Calculated properties

Calculations on the reaction Hf(NMe2)* + F* + HNMe2(g) → Hf(NMe2)2* + HF(g) at a top Hf atom (originally bonded to 6 F) on (-111) facet of HfF4 (1.78 nm² cell) with rev-vdW-DF2//r²SCAN+rVV10 (remark: not checked against measurements; a state may be metastable) yield an energy of reaction for ligand uptake of 0.91 eV.

With r²SCAN+rVV10, we obtain for a single Ni adatom on Mo(110) under 3% of biaxial compression (remark: not checked against measurements) a hopping diffusion barrier E_hop along the lowest-barrier direction of 0.429 eV.

With HSEsol, we obtain for the (Nb_Sn + Al_Sn) complex in rutile SnO2 (in its lowest form at each charge) (remark: not checked against measurements) a relaxation volume ΔV_rel of the +1 charge state, Fermi energy at the valence band edge of -8.7 Å^3 and a relaxation volume of the defect with charge +1, electron chemical potential at the CBM of -0.1 Å^3.

Calculations on the gas-phase dissociation Ti(SiMe3)(OMe)3⁺ (rearranged) → Ti(SiMe3)(OMe)2 + OCH3⁺ (rearranged) with ωB97M-V//ωB97X-D3(BJ) (remark: not checked against measurements) yield a dissociation energy (T = 0 K) of 6.28 eV.

With r²SCAN+rVV10, we obtain for the polar o-phase of Hf0.5Zr0.5O2 (Pca2₁) ((101) film at -3% biaxial strain, one quasi-random Hf16Zr16O64 cell, uniform polarization reversal with the polar and spacer layers swapping roles) (remark: not checked against measurements; probably an upper bound) a ferroelectric switching energy barrier of 32.7 meV per formula unit.

Calculations on Ag at the Σ5 (310)[001] symmetric tilt grain boundary in fcc Ir (substituting for Ir, 1.07 solute atoms per nm²) with LAK + Landauer transport (remark: the same calculation in r2SCAN missed its lab check on pure metals' clean boundaries; may not be converged) yield a solute-induced increase in specific grain boundary resistance of 0 fΩ m², a resistance–area product (RA) of 0.820 fΩ m², a mean electron reflectance of 62.3 % and an area-normalized Landauer conductance of 0.7596 ×10¹⁵ S/m².

With G0W0@ωB97X-D3(BJ)//ωB97X-D3(BJ), we obtain for gaseous Pt(acac)2 (name: bis(acetylacetonato)platinum) (remark: not checked against measurements) an ionisation energy of occupied level 19, counted from the highest, degenerate levels grouped of 15.0 eV, an ionisation energy of occupied level 20, counted from the highest, degenerate levels grouped of 15.2 eV, an ionisation energy of occupied level 21, counted from the highest, degenerate levels grouped of 16.2 eV, an ionisation energy of occupied level 22, counted from the highest, degenerate levels grouped of 16.6 eV, an ionisation energy of occupied level 23, counted from the highest, degenerate levels grouped of 17.0 eV and an ionisation energy of occupied level 24, counted from the highest, degenerate levels grouped of 17.2 eV.

Calculations on those unreacted Si-H bonds that were held in place (9 per cell) around the step GeH3* → GeH* + H2(g) (at two bonded surface atoms (Ge-GeH3 and Ge-H)) on otherwise H-covered Si(110) (1.3 nm² cell) with finite-field PBEsol (remark: not checked against measurements; the product may have lower forms; each bond is taken as a local mode) yield a total IR intensity of their stretching modes after the reaction step (electric field normal to the surface) of 45 km/mol.

Calculations on O3 adsorbed on the Rh(211) surface with 1.7 preadsorbed acetylacetonate ligands per nm² (1.78 nm² cell, acac: acetylacetonate) with rev-vdW-DF2 (remark: an adsorbed state may be short-lived; only a state on top of the layer, and a chemisorbed one may have been missed; it may split as it lands) yield a maximum O-O bond length within the adsorbate of 1.31 angstrom.

With r²SCAN with semicore states, we obtain for an O atom (bonded to 3 In at 2.12 to 2.21 Å) in amorphous oxide with a metal composition of In:Ga:Zn = 4:1:1 (defect-free, quenched sample 6) (remark: such values missed their lab check; a learned potential made the glass) a ¹⁷O quadrupolar coupling constant C_Q of 2.14 MHz.

Calculations on a Ga atom (bonded to 4 O; 3.80 Å from the defect) at an O vacancy holding two H (charge 0; as two H on metals; the missing O was bonded to 1 Ga and 3 Zn; nearest metals Zn at 2.0 Å, Ga at 2.2 Å, Zn at 2.3 Å, Zn at 2.3 Å and Ga at 3.3 Å) in amorphous gallium-zinc oxide (1:2 Ga:Zn) with LAK on r²SCAN geometries (remark: such values missed their lab check; a learned potential made the glass) yield a ⁷¹Ga NMR quadrupolar coupling parameter C_Q of -14.9 MHz.

Calculations on S interstitial migration in anatase (TiO2) (path: the lowest for long-range travel, charge +2) with r2SCAN (remark: not checked against measurements) yield an Em of 1.14 eV, a migration volume (positive if pressure raises the barrier) of 3.6 Å^3, a slope of migration energy vs. tensile biaxial strain in the (001) plane of 75 meV/%, a (∂Em/∂ε)_min over orientations, uniaxial stress along [100], tension positive of 4 meV/% and a (∂Em/∂ε)_max over orientations, uniaxial stress along [100], tension positive of 57 meV/%.

With PBEsol ΔSCF on r²SCAN+rVV10 geometries, we obtain for a Si atom (bonded to N and 3 C) of intact adsorbed SiMe3(NMe2) on bare non-crystalline Al2O3 (coverage 0.90 per nm²) (remark: its lab check passed, but had no case like this; one small patch, and a learned potential made the glass; at best metastable, as a reacted form is lower) a Si 2p3/2 binding energy (referenced to the vacuum level of the adsorbate-free surface, calibrated to one measured line) of 106.85 eV.

Calculations on a tin adatom on tungsten (110) with r²SCAN+rVV10 yield a distance to the closest W atom at the energetically most favorable site of 2.75 angstrom, a vertical adatom height in the most favourable adsorption site, referenced to the clean surface's outermost atom of 2.20 angstrom, a Bader charge at the most stable site of -0.05 e and an abs(ms) of the adatom from Hirshfeld partitioning, lowest-energy adsorption site of 0.00 Bohr magnetons.

With rev-vdW-DF2, we obtain for an ordered monolayer of the thiol C6H5F9S (R-SH → RS* + ½ H2, R = 1H,1H,2H,2H-perfluorohexyl) on bare Cu(100) substrate (2.63 molecules per nm², 1 per cell) (remark: without the metal adatoms that real thiolates bind) a number of gauche torsions along the tails, Ng of 0 per cell, an average number of bonds to the surface of 4 per molecule and an average S(molecule)–Cu(surface) bond distance of 2.32 angstrom.

With rev-vdW-DF2, we obtain for an ordered monolayer of the carboxylic acid C9H18O2 (R-COOH → RCOO* + ½ H2, R = octyl) on unmodified RuAl (110) surface (3.19 molecules per nm², 2 per cell) (remark: r2SCAN+rVV10's magnetism here may be an artefact) a number of gauche torsions along the tails, Ng of 0 per cell, an average number of bonds to the surface of 2 per molecule, an average O(molecule)–Al(surface) bond distance of 1.90 angstrom and an average O(molecule)–Ru(surface) bond distance of 2.12 angstrom.